DFT results

Task: estimate the hybrid DFT (HSE06) result for oxygen-vacancy–chlorine complex near the amorphous SiO2/amorphous InGaZnO4 interface (model no. 2) (5.7 Å into the a-SiO2 from interface 1) (remark: one site in one model; not checked against measurements).
Answer: binding energy (positive if bound) relative to a free Cl atom (charge +1 before and after) 4.15 eV, binding energy (positive if bound) relative to a free Cl atom (charge 0 before and after) 0.76 eV, binding energy (positive if bound) relative to a free Cl atom (Fermi level at the VBM of amorphous InGaZnO4) 1.23 eV, binding energy (positive if bound) relative to a free Cl atom (Fermi level at mid-gap of amorphous InGaZnO4) 2.54 eV and binding energy (positive if bound) relative to a free Cl atom (Fermi level at the CBM of amorphous InGaZnO4) 1.89 eV

Task: estimate the transition-state theory on r2SCAN+rVV10 result for the reaction O-H* + HfCp(NMe2)3 → O-Hf(C5H5)(NMe2)2* + HNMe2 (HfCp(NMe2)3 = (cyclopentadienyl)tris(dimethylamido)hafnium) at a full inhibitor layer of methanesulfonic acid (bound by MeSO3H + OH* → CH3SO3* + H2O; 4.2 per nm²), less one molecule per cell, on amorphous HfO2 surface with an OH density of 6.7 nm⁻² (1.19 nm² supercell, gas pressure 10 Pa) (remark: not checked against measurements; a spectator ligand has slipped on or left its metal; an unconfirmed saddle; one patch of a glass that a learned potential made; the reference layer relaxed to a lower form; with estimated vibrations).
Answer: log10 of the net rate per site in s⁻¹, ignoring competing reactions (150 °C) -16.9, log10 of the net rate per site in s⁻¹, ignoring competing reactions (250 °C) -15.1 and log10 of the net rate per site in s⁻¹, ignoring competing reactions (350 °C) -13.9

Task: estimate the PBEsol ΔSCF on r2SCAN+rVV10 geometries result for a C atom (in C10H25HfN2O; bonded to 3 H and N; C-N 1.45 Å) of the adsorbed product of the step O-Hf(NEtMe)3* + tBuOH → O-Hf(NEtMe)2(OtBu)* + HNEtMe (earlier: Hf(NEtMe)4 binds at O-H and loses NEtMe as HNEtMe) on low-cristobalite SiO2 (101) facet terminated by single silanols at 4.9/nm² (coverage = 0.61/nm2) (remark: not checked against measurements; the product may have lower forms).
Answer: core-level C 1s binding-energy shift (relative to C bonded to 3 H and N in gaseous Hf(NEtMe)4) 0.18 eV

Q: What does HSE06 on r2SCAN geometries give for an O atom (bonded to 2 Ga and 2 Zn at 1.86 to 2.13 Å) in amorphous GaZnO_x (Ga/Zn = 2/1) (defect-free quenched configuration #1) (remark: such values missed their lab check; a learned potential made the glass)?
A: The quadrupole coupling C_Q of ¹⁷O is -1.93 MHz.

Task: estimate the HSE06 (partly with r2SCAN force constants) + T-matrix and Boltzmann transport result for B on the Zn site in IGZO (No. 160) (ordered model, charge +1, no free-carrier scattering, 1e20 defects/cm³) (remark: the same calculation in r2SCAN missed its lab check on dopants that give free carriers; the real, disordered material conducts heat much less well).
Answer: mean phonon-defect scattering rate from the mass change alone (0.5 THz) 0.0033 ns⁻¹, mean phonon-defect scattering rate from the mass change alone (1 THz) 0.052 ns⁻¹, mean phonon-defect scattering rate from the mass change alone (1.5 THz) 0.25 ns⁻¹, mean phonon-defect scattering rate from the mass change alone (2 THz) 0.83 ns⁻¹, mean phonon-defect scattering rate from the mass change alone (3 THz) 8.4 ns⁻¹ and mean phonon-defect scattering rate from the mass change alone (4 THz) 24 ns⁻¹

Q: What does r2SCAN on r2SCAN+rVV10 geometries give for 2H-MoSe2 (P63/mmc) with Re on 2% of the Mo sites (3.2×10²⁰ cm⁻³) (bulk layered crystal, periodic array of neutral dopants, at the undoped r2SCAN+rVV10 lattice, no spin-orbit coupling) (remark: not checked against measurements; the sampled k-points may miss some valleys)?
A: The Fermi level above the conduction band edge (undoped host with as many electrons in jellium) is 0.083 eV.

Q: What does ωB97M-V//ωB97X-D3(BJ) give for the gas-phase dissociation InMeCl2⁻ → InMeCl⁻ + Cl (remark: not checked against measurements)?
A: The dissociation energy at 0 K is 3.46 eV.

Task: estimate the RPBE result for Sn_4/NH-TiN(111) (full NH layer on the next N sites) (no chemical reaction with the support) (remark: the same calculation in r2SCAN+rVV10 missed its lab check; a lower flat form between the capping groups may have been missed; an idealized termination).
Answer: energy of the heaped or upright form less the flat-lying form 0.28 eV

Task: estimate the TASK result for Heusler MgNi2In (Fm-3m) (remark: not checked against measurements).
Answer: Fermi surface area summed over both spins 40.3 Å⁻², mean Fermi velocity 7.16 ×10⁵ m/s and density of states at the Fermi level 0.524 states/(eV atom)

Q: What does TASK on r2SCAN geometries give for heavily lead-doped germanium (Fd-3m, 3.12% of sites substituted, 1.4×10²¹ cm⁻³) (neutral dopants arranged periodically, fixed undoped r2SCAN cell, without spin-orbit interaction, Ec evaluated at L) (remark: not checked against measurements)?
A: The energy of the conduction valley at Γ relative to the band edge (undoped host) is -0.077 eV, the change on doping in the energy of the conduction valley at Γ relative to the band edge is 0.019 eV, the energy of the conduction valley at 0.81 of the way from Γ to X relative to the band edge (undoped host) is 0.439 eV and the change on doping in the energy of the conduction valley at 0.81 of the way from Γ to X relative to the band edge is -0.003 eV.

Task: estimate the ωB97M-V//ωB97X-D3(BJ) result for gaseous Ti(NH2)3(NMe2) (name: triamido(dimethylamido)titanium).
Answer: N 2p share of the orbital emptied by vertical ionization 67 %, H 1s share of the orbital emptied by vertical ionization 17 %, Ti 3d share of the orbital emptied by vertical ionization 11 % and root-mean-square radius of the orbital emptied by vertical ionization 1.5 Å

Q: What does PBE0-D3(BJ)//ωB97X-D3(BJ) give for the gas-phase dissociation GeCl2(NEt2) → GeCl2 + NEt2 (remark: not checked against measurements)?
A: The bond dissociation energy at 0 K is 1.23 eV.

Task: estimate the transition-state theory on rev-vdW-DF2//r2SCAN+rVV10 result for the reaction [C6H17NSi2]H* + Ru(EtCp)2 → [C6H17NSi2]Ru(EtCp)* + EtCpH (Ru(EtCp)2 = bis(ethylcyclopentadienyl)ruthenium) at a full inhibitor layer of hexamethyldisilazane (bound by SiMe3(NHSiMe3) → Si2C6H18N* + ½ H2; 1.9 per nm²) on bare ruthenium(0001) (1.57 nm² supercell, gas pressure 10 Pa) (remark: not checked against measurements; with estimated vibrations).
Answer: log10 of the net rate per site in s⁻¹, ignoring competing reactions (150 °C) -28.6, log10 of the net rate per site in s⁻¹, ignoring competing reactions (250 °C) -22.9 and log10 of the net rate per site in s⁻¹, ignoring competing reactions (350 °C) -19.0

Task: estimate the DFT (r2SCAN) result for slip by 1/3[-12-10] on (10-10) in InN (P63mc) (between atomic planes 2.05 Å apart, with 10×10²⁰ free holes per cm³).
Answer: slip vector length 3.548 Å

Task: estimate the ωB97M-V//ωB97X-D3(BJ) result for the gas-phase ion-pair dissociation e⁻ + TaH2Cl → TaH2⁺ + Cl⁻ + e⁻ (remark: not checked against measurements).
Answer: thermochemical threshold energy at 0 K 9.03 eV

Q: What does rev-vdW-DF2 give for a 3-atom Ta cluster on monolayer h-BN (lowest form found, unreacted with the surface) (remark: the same calculation in r2SCAN+rVV10 missed its lab check)?
A: The binding energy per atom against isolated adatoms (positive if bound) is 3.87 eV, the energy to detach one atom as an isolated adatom is 6.80 eV, the energy per atom relative to the bulk metal is 3.69 eV and the binding energy per atom against free atoms (positive if bound) is 4.56 eV.

Task: estimate the DD-r2SCAN result for interstitial Ru in alpha-Al2O3 (R-3c) (in its lowest form at each charge) (remark: not checked against measurements).
Answer: relaxation volume (charge +2, Fermi level at the valence band top) 15.1 Å³, relaxation volume (charge +2, Fermi level at the conduction band bottom) 31.2 Å³, slope of the formation energy with tensile biaxial strain in the (001) plane (charge +2, Fermi level at the valence band top) -136 meV/% and slope of the formation energy with tensile strain under uniaxial stress along [100] (charge +2, Fermi level at the valence band top) -48 meV/%

Task: estimate the CCSD(T)//ωB97X-D3(BJ) result for the SbBr + H⁻ channel of DEA to gaseous SbHBr (remark: not checked against measurements).
Answer: thermochemical threshold energy at 0 K 1.75 eV

Q: What does rev-vdW-DF2 give for the cyclic adsorbate cyclo[C(CC)CCH(O)CCHCH] on a Mo(111) slab?
A: The net Bader charge on the adsorbate is -3.25 e, the work function change on adsorption (one adsorbate per 1.2 nm²) is -0.11 eV and the highest harmonic wavenumber of the adsorbate is 3102 cm-1.

Q: What does DFT (r2SCAN) give for β-Ga2O3 (C2/m) with Si on 2.5% of the Ga sites (9.5×10²⁰ cm⁻³) (periodic array of neutral dopants, site beside 4 O, at the undoped r2SCAN lattice, no spin-orbit coupling) (remark: the same calculation in HSE06 missed its lab check)?
A: The optical effective mass along a (undoped host with as many electrons in rigid bands) is 0.436 m_e, the optical effective mass along b (undoped host with as many electrons in rigid bands) is 0.424 m_e and the optical effective mass normal to a and b (undoped host with as many electrons in rigid bands) is 0.417 m_e.

Q: What does ωB97X-D3(BJ) give for the gas-phase oxidative addition Ir(CH2CHCH2)(CO)2 + SiH2Cl2 → Ir(CH2CHCH2)(SiH2Cl)Cl(CO)2?
A: The reaction entropy at 298 K and 1 bar is -178.5 J/(mol K) and the zero-point contribution to the reaction enthalpy is 6.7 kJ/mol.

Task: estimate the RPBE//rev-vdW-DF2 result for the elementary step CH3* → CH2* + H* at the Al/Ir-terminated (110) surface of IrAl (remark: not checked against measurements).
Answer: reaction energy (each species adsorbed separately) 0.08 eV

Task: estimate the r2SCAN+rVV10 result for the band of the bend of GeH bonded to three Ge (4 modes per cell) at the reacting site after the step SiH3CH3(g) → SiH2CH3* + H* (at two bonded surface atoms (bare Ge and bare Ge)) on otherwise H-passivated (110) surface of Ge (cell area 1.4 nm²) (remark: the product may have lower forms).
Answer: harmonic wavenumber (intensity-weighted mean) 580 cm-1 and harmonic wavenumber with D in place of H 415 cm-1

Q: What does transition-state theory on PBE0-D3(BJ) give for the gas-phase reaction Si(OMe)4 + HF → SiF(OMe)3 + MeOH (remark: not checked against measurements; the barrier from the reactants' complex may be much higher)?
A: The log10 of the rate per molecule in s⁻¹ under 100 Pa of the co-reactant (200 °C) is -3.5, the log10 of the rate per molecule in s⁻¹ under 100 Pa of the co-reactant (300 °C) is -2.4 and the log10 of the rate per molecule in s⁻¹ under 100 Pa of the co-reactant (400 °C) is -1.6.

Q: What does PBEsol ΔSCF on r2SCAN geometries give for an O atom (bonded to 1 W at 1.97 Å and 2 Hf at 2.02 to 2.07 Å; 2.0 Å into the monoclinic HfO2(010) from the electrode's outer plane) in a stack of monoclinic HfO2(010) between W(110) electrodes (remark: atoms' shifts narrowly missed their lab check; one small model of the interface; the oxide's binding energies are probably too high)?
A: The core-level O 1s binding energy (from the Fermi level, calibrated to one measured line) is 530.73 eV.

Task: estimate the r2SCAN+rVV10 result for SiH(NMe2)3 adsorbed on a free monolayer of MoS2, with one top S in 16 missing (non-dissociative adsorption, θ = 0.72 nm⁻²) (remark: the gap nearly closes, so it's sensitive to the cell and method).
Answer: net Bader charge on the adsorbate 0.02 e and vacuum level shift on adsorption -0.33 eV

Task: estimate the hybrid DFT (HSE06) result for interstitial F next to interstitial H in diamond cubic Si (Fd-3m) (in its lowest form at each charge).
Answer: lowest principal value of the elastic dipole (positive if it expands the crystal) (charge 0) 5.6 eV, middle principal value of the elastic dipole (positive if it expands the crystal) (charge 0) 5.6 eV and highest principal value of the elastic dipole (positive if it expands the crystal) (charge 0) 16.7 eV

Q: What does r2SCAN+rVV10//rev-vdW-DF2 give for the decomposition of adsorbed Mo(HF)(NH)F to adsorbed Mo(NH)F and HF over the Mo/N-terminated (001) surface of β-Mo2N (remark: this method puts whole depositions too far uphill)?
A: The reaction energy (each species adsorbed separately) is -0.02 eV.

Task: estimate the RPBE-D3//r2SCAN+rVV10 result for H2S on fluorinated m-ZrO2(-111), surface F density 18.0 × 10¹⁴ cm⁻² (non-dissociative adsorption, θ = 0.75 nm⁻²) (remark: not checked against measurements; the surface is metastable, as it has a lower form; a bond of the surface opens).
Answer: adsorption energy (negative if bound) -0.41 eV

Q: What does RPBE give for Zr solute atom at the Σ3 (112) symmetric tilt grain boundary about [1-10] in fcc Cu (0.63 nm² per solute atom) (remark: the same calculation in r2SCAN missed its lab check)?
A: The segregation energy from a substitutional site in bulk Cu (negative if bound) (most stable site) is -0.57 eV.

Q: What does DFT (r2SCAN) give for an O atom (bonded to 2 In, 1 Ga and 1 Zn; 3.63 Å from the defect) at an O vacancy holding two H (charge +2; as one H on metal and a hydroxyl; the missing O was bonded to 2 In, 1 Ga and 1 Zn; nearest metals In at 2.1 Å, Zn at 2.2 Å, In at 2.2 Å, Ga at 2.4 Å and Ga at 3.7 Å) in amorphous multicomponent oxide with In, Ga and Zn cations in a mole ratio of 10:1:1 (remark: not checked against measurements; a learned potential made the glass; without the cell's charged background, about 0.2 eV higher per unit of positive charge; with the core hole its sign may differ)?
A: The initial-state O 1s binding-energy shift (relative to its element's mean in the defect-free film) is 0.21 eV and the initial-state O 1s binding-energy shift (relative to the same atom without the defect) is 0.09 eV.

Q: What does HSE06 on r2SCAN+rVV10 geometries give for wurtzite-structure ZnO with 66.7% of its cation sites occupied by Mg ((0001) film, -1% biaxial strain, one Mg32Zn16O48 SQS, lowest-barrier unconstrained switching path found, 48 f.u.) (remark: not checked against measurements)?
A: The switching barrier is 56.9 meV per formula unit.